Computed values

Sr₂PdZn (space group R3m) was studied in PBEsol, where its lowest optical phonon frequency at Γ (imaginary shown as negative) equals 71.94 cm^-1, its e-ph resistivity at 300 K (I ∥ ab) equals 14.87 μΩ cm, its phonon-limited electrical resistivity ρc at 300 K equals 15.70 μΩ cm, its λep equals 0.192 and its electron mean free path at 300 K equals 13.45 nm. Within MACE-MPA-0 (machine-learned potential), La2InCu (space group Fm-3m) is found to have a lowest optical phonon frequency at Γ (imaginary shown as negative) of 20.58 cm^-1. Within r²SCAN, CaMo₂O₄ (space group I4₁/amd) (+1.2% [100] uniaxial strain) is found to have a lowest optical phonon frequency at Γ (imaginary shown as negative) of -173.3 cm^-1. Within PBEsol, Mn₃Ga₂Al (space group Cmmm) (shear strain of +4.5% between the [010] and [001] directions) is found to have a lowest optical phonon frequency at Γ (imaginary shown as negative) of 160.6 cm^-1. TiRhCuGa (space group F-43m) (on the lattice of TiRhCuSn) was studied in BEEF-vdW, where its lowest optical phonon frequency at Γ (imaginary shown as negative) equals 63.95 cm^-1. Within r²SCAN, SrBi₂O₆ (space group P3̄1m) (under biaxial strain of +3% in the (101̄0) plane) is found to have a lowest optical phonon frequency at Γ (imaginary shown as negative) of 86.24 cm^-1. Within r²SCAN, orthorhombic SrCuO₂ (at 2.5 GPa) is found to have a lowest optical phonon frequency at Γ (imaginary shown as negative) of 79.84 cm^-1. CsSrAs (space group P4/nmm) was studied in PET-OMAD-S (machine-learned potential), where its lowest optical phonon frequency at Γ (imaginary shown as negative) equals 29.21 cm^-1, its κl,avg (300 K) equals 0.977 W/m-K, its lattice thermal conductivity perpendicular to the c axis at 300 K equals 1.187 W/m-K, its lattice thermal conductivity κL along c at 300 K equals 0.557 W/m-K and its average κL at 300 K (isotopically pure) equals 0.978 W/m-K.